| Crystal | Space group | System | Functional | Remark | Result |
|---|---|---|---|---|---|
| YbScRh<sub>2</sub>Te<sub>2</sub> | P-4m2 | ε<sub>biax</sub> = +1% in the (001) plane | PET-OMat-S (machine-learned potential) | - | energy relative to the unstrained cell 2.413 meV/atom; mean in-plane stress, positive in tension 1.713 GPa |
| CoRhAs<sub>2</sub> | Pmc2<sub>1</sub> | - | PET-OMat-S (machine-learned potential) | - | lowest optical phonon at the zone centre (negative if imaginary) 97.11 cm⁻¹ |
| CuO2F | C2221 | on the lattice of AuO2F | r2SCAN+D3(BJ) | doubtful | mean distance from the Cu site to its 4 nearest neighbours 1.928 Å |
| SrNi2Sn2 | I4/mmm | - | HSE | - | volume 21.6 Å³ per atom |
| ZrW<sub>2</sub>AlC<sub>4</sub> | C2/m | - | GGA-PBEsol | - | formation energy -0.17 eV per atom |
| C12H10N2Te2 | P1 | - | r2SCAN+D3(BJ) | - | longest distance from C to its first shell of neighbours 1.498 Å |
| SrCd<sub>5</sub>Bi<sub>4</sub> | P-3m1 | ε_[11-20] = +1%, uniaxial | GGA-PBEsol | - | density of states within about 0.2 eV of the Fermi level 0.273 states/eV per atom; energy relative to the unstrained cell 0.165 meV/atom; uniaxial stress, positive in tension 0.214 GPa |
| BaIrPtS6 | P312 | - | MACE-MPA-0 (machine-learned potential) | without LO-TO splitting | highest zone-center phonon frequency 335 cm⁻¹ |